Calculated properties

According to PET-OMAD-S (machine-learned potential), the neutral In_Ga defect (site 2 of 2) in monoclinic InGa4AlSb6 (P2) (24-atom cell, from the pure elements) has a formation enthalpy of 0.19 eV.

At the r2SCAN meta-GGA level, the (10-10) surface of Pb4Cd2Se5Te (P-3m1) (7.4 Å film) shows an IP of 4.94 eV.

According to SCAN+rVV10, the neutral V_Na defect (site 1 of 2) in rhombohedral Na2CaSnBr6 (R3) (30-atom cell) has a M_tot per cell of 1 μB and a maximum spin magnetic moment on a single atom of 0.286 μB.

According to PET-OMAD-S (machine-learned potential), the neutral V_Ru defect (8-fold site) in rhombohedral Hf3Ru4Al (R-3m) (32-atom cell, from the pure elements) has a formation enthalpy of 2.26 eV.

At the MACE-MPA-0 (machine-learned potential) level, the neutral V_Se defect (3-fold site) in tetragonal Ti4MnSe8 (I-4m2) (26-atom cell, from the pure elements) shows a formation enthalpy of 1.95 eV.

According to DFT (PBEsol), a neutral Cu vacancy (next to 3 Al and 6 Y) in YCuAl (P-62m) (27-atom cell) has a N(E) within ~0.4 eV of EF of 0.609 states/eV per atom.

At the DFT (PBEsol) level, the Zn_Ti defect in Cu3Au-type TiPt3 (1 in 8) (remark: doubtful) shows a N(E) within ~0.4 eV of EF of 0.444 states/eV per atom.

At the PET-OMAD-S (machine-learned potential) level, triclinic ordered Pb2SnMgTe1.5S2.5 (P1) shows a GH of 16.16 GPa, an E_VRH of 40.85 GPa, an ω_max(Γ) of the simulation cell of 276.1 cm⁻¹, a mixing energy relative to Pb2SnMgTe4 and Pb2SnMgS4 in the C2/m structure of 58.16 meV per atom, a Poisson's ratio νH in the Hill approximation of 0.264 and a longitudinal wave velocity of the polycrystalline aggregate of 2.806 km s⁻¹.

According to HSE06 hybrid DFT, the (110) surface of Ni2GaSi (P4/mmm) (7.9 Å film) has a theoretical band gap Eg of 0.00 eV.

At the r2SCAN meta-GGA level, N substituting for O (next to 2 Ti) in Ba3Ti2PbO9 (P-3m1) (1 in 18) shows a M_tot per cell of 1 μB and a maximum spin magnetic moment on a single atom of 0.580 μB.

According to DFT (PBEsol), the Nb_Pd defect in B2 PdCu (1 in 16) (remark: doubtful: the average over energy may be far from the value at the Fermi level itself, and can even change the other way) has a N(E) within ~0.4 eV of EF of 0.545 states/eV per atom.

At the r2SCAN meta-GGA level, the (010) facet of orthorhombic BiInSe3 (Pnma) (6.1 Å film) shows an IP of 5.70 eV.

According to SevenNet-l3i5 (machine-learned potential), monoclinic ordered Ba0.5Sr0.5Bi2O6 (C2/m) has a ΔHf of -1.37 eV atom⁻¹.

At the r2SCAN meta-GGA level, a neutral B interstitial in BaMgGa3 (I-4m2) (25-atom cell, from the pure elements) shows a formation enthalpy of 2.03 eV.

At the r2SCAN+rVV10+SOC level, Pb substituting for Ag (next to 12 Ag) in Ag3Cu2 (R-3m) (1 in 21) (remark: doubtful: it includes the strain energy of another functional's geometry) shows an energy of substitution of 0.65 eV.

At the HSE06 hybrid DFT level, the neutral V_Au defect in trigonal Mg3Y3Au2Cu (P31m) (27-atom cell) shows a N(E) within ~0.4 eV of EF of 0.624 states/eV per atom.

According to SOGGA, the As_S defect (site 1 of 4) in monoclinic ordered Cd0.5Hg0.5S0.5Se0.5 (Cm) (1 in 8) (remark: doubtful: it includes the strain energy of another functional's geometry) has an energy of substitution of 1.63 eV.

At the DFT-LDA level, a (110) film of Sr2PdAg (about 13 Å thick, with Au for the outermost Ag) (remark: doubtful) shows a N(E) within ~0.2 eV of EF of 0.516 states/eV per atom.

At the r2SCAN+D3(BJ) level, a sheet of SiSe (Cmc21) (1 layer) shows a CBM depth below vacuum of 4.11 eV.

According to PBEsol+SOC, the neutral V_Al defect in trigonal CeAl2Ge2 (P-3m1) (30-atom cell) has a N(E) within ~0.4 eV of EF of 1.644 states/eV per atom, a M_tot per cell of 4.65 μB, a maximum spin magnetic moment on a single atom of 0.666 μB and a maximum on-site orbital magnetic moment (absolute value) of 0.532 μB.

According to r2SCAN meta-GGA, the Bi_Pb defect in cubic NaHgPbSb (F-43m) (12.5% Bi) has an a-axis length of 7.699 Å, a ⟨d⟩ from the doped site to its 8 NNs of 3.311 Å and a per-atom volume change ΔV/V0 of 0.119 %.

At the DFT (PBEsol) level, tetragonal V8Au (I4/mmm) shows a compression modulus of 202 GPa.

At the r2SCAN meta-GGA level, TiMoSiGe (Pmm2) shows an a-axis length of 2.998 Å, a b-axis length of 7.841 Å and a lattice parameter c of 5.237 Å.

At the TM level, tetragonal FeCo3Ga2 (P4/mmm) shows a magnetic moment per atom of 0.87 μB per atom.